Computed values

- C16H13NO (P-1): r²SCAN+rVV10 shifted to the HSE06 gap refractive index at long wavelengths 1.95, electronic permittivity 3.81, refractive index at 589 nm 2.13, birefringence at long wavelengths 0.681, birefringence at 589 nm 0.995, onset of direct absorption at 1 per μm 2.64 eV
- Np2AcK3S6 (C2/m, #12): r²SCAN+rVV10 shifted to the HSE06 gap refractive index at long wavelengths 2.27, electronic permittivity 5.13, refractive index at 589 nm 2.68, birefringence at long wavelengths 0.295, birefringence at 589 nm 0.757, onset of direct absorption at 1 per μm 1.97 eV
- RuNaRbO3 (C2/c, #15): r²SCAN shifted to the HSE06 gap refractive index at long wavelengths 2.07, electronic permittivity 4.28, refractive index at 589 nm 2.22, birefringence at long wavelengths 0.398, birefringence at 589 nm 0.574, onset of direct absorption at 1 per μm 2.48 eV
- HgCs2B9Se9 (P-1, #2): r²SCAN shifted to the HSE06 gap refractive index at long wavelengths 2.10, electronic permittivity 4.39, refractive index at 589 nm 2.20, birefringence at long wavelengths 0.176, birefringence at 589 nm 0.224, Abbe number 12